DFT results

Calculations on Ge on Zr's site next to N on O's site in monoclinic ZrO2 in P21/c (charge 0, spin 1/2, on the O site with 3 Zr at a mean 2.09 Å, about C1 symmetry, nucleus: Zr with 6 O at 2.03 to 2.27 Å and 1 N at 2.28 Å, 2.28 Å from the atom with the most spin) with r2SCAN on HSE06 geometries (remark: this charge is never the stable one; the isotropic part lacks core polarization; in a test radical the isotropic part was over 25% off the all-electron value) yield an axial ⁹¹Zr hyperfine coupling b (A∥ = a + 2b) of 0.92 MHz.